Crystal, Space group, Method, Net magnetic moment [μB/atom]
BrCs2Nb3Sn5, R-3m, r2SCAN, 0.0
H4Mg2Ni, I4_1/a, r2SCAN, 0.0
ordered ZrAs0.5P0.5, R-3m, r2SCAN+rVV10, 0.0
C2O5Ti, Imm2, r2SCAN+D4, 0.0
TeTh2, P6_3/mmc, r2SCAN, 0.0
B2Ir5Sc2Si, P4/mbm, r2SCAN, 0.0
BiBrS, P3m1, r2SCAN+D4, 0.0
BaPb2, P-3m1, r2SCAN+rVV10, 0.0
Au2Cd3KSb, P4/nmm, r2SCAN+rVV10, 0.0
NbMoN, P4/nmm, r2SCAN, 0.0
CaCu4Al, Cmmm, r2SCAN, 0.0
Zr6RuBiSe, P-6, r2SCAN, 0.0